Computed values

r²SCAN gives Ga substituting for Pt (site 3 of 3) in Mn2Co3Pt4Ni3 (P2/m) (1 in 16) a N(E) within ~0.4 eV of EF of 0.818 states/eV per atom, a spin polarisation of the electronic states near the Fermi level of -48.99 %, a net spin magnetic moment per cell of 65.97 μ_B and a largest on-site spin moment of 3.695 μ_B.

LDA gives Ag2AuVS4 (I-42m, no. 121) a N(E) within ~0.4 eV of EF of 0.261 states/eV per atom.

HSE06 predicts that TaIr5Al4 (P4/mmm, no. 123) has a N(E) within ~0.4 eV of EF of 0.155 states/eV per atom.

r²SCAN gives Hf substituting for Y in YNi3Zn2 (Cmmm) (1 in 6) a N(E) within ~0.4 eV of EF of 0.600 states/eV per atom.

HSE06 gives Th3P4-type Np3As4 (I-43d) a N(E) within ~0.4 eV of EF of 0.183 states/eV per atom, a spin polarisation of the electronic states near the Fermi level of 50.46 % and a largest on-site spin moment of 3.020 μ_B. Experimentally, it has an ordered moment of 1.7 μB (for Np, 0 K, Mössbauer spectroscopy).

TASK gives BaLaZr2N5 (P4/mmm) a N(E) within ~0.4 eV of EF of 0.549 states/eV per atom.

MS1 gives neutral antisite Sn on the Pt sublattice in Ta6PtSn (Pm-3, no. 200) (32-atom supercell) a N(E) within ~0.4 eV of EF of 0.993 states/eV per atom.

r2SCAN+D3(BJ) gives Hf3Ta3NbC7 (P1) a N(E) within ~0.4 eV of EF of 0.258 states/eV per atom.

r²SCAN gives PdNi2Ge2Si (P4mm, no. 99) a N(E) within ~0.4 eV of EF of 0.435 states/eV per atom.

PBEsol predicts that a neutral vacancy on the Fe sublattice in Fe4Rh4Ni5 (P-1, no. 2) (26-atom supercell) has a N(E) within ~0.4 eV of EF of 1.190 states/eV per atom, a spin polarisation of the electronic states near the Fermi level of -13.12 %, a net spin magnetic moment per cell of 29.49 μ_B and a largest on-site spin moment of 2.828 μ_B.

r2SCAN+rVV10 predicts that Li substituting for Zn in Sc2Rh4ZnSn (R-3m, no. 166) (1 in every 4 substituted) has a N(E) within ~0.4 eV of EF of 0.211 states/eV per atom.

PBEsol predicts that a neutral Si-on-P antisite in La6SiP2S3 (C2/m) (36-atom cell) (remark: doubtful: it relaxed to a cell whose proportions differ from the given one's by over 8%) has a N(E) within ~0.4 eV of EF of 0.341 states/eV per atom.

r²SCAN gives Si substituting for Ge (9-fold site) in Sr2Au2Ge3 (P2_1/m, no. 11) (1 in every 12 substituted) a N(E) within ~0.4 eV of EF of 0.308 states/eV per atom.

HISS predicts that HfTi7C2N2 (Pmm2, no. 25) has a N(E) within ~0.4 eV of EF of 0.377 states/eV per atom.

r²SCAN predicts that YZn2Ga2 (I4/mmm, no. 139) (remark: doubtful: differences from other cells or methods may come from unequal k-meshes, smearings or other settings) has a N(E) within ~0.4 eV of EF of 0.235 states/eV per atom.

HSE06 gives a neutral vacancy on the As sublattice in SrScAs (P4/nmm, no. 129) (48-atom supercell) a N(E) within ~0.4 eV of EF of 0.584 states/eV per atom.